Calculated properties

Within PBEsol, Nb diffusion along the bcc Mo Σ3[1-10](112) STGB (remark: the same calculation in r2SCAN missed its lab check) is found to have a substitutional Nb energy relative to the most stable Nb site there of 0.00 eV and a relative stability of the Nb_Mo–V_Mo pair (energy above the most stable Nb state there) of 2.54 eV.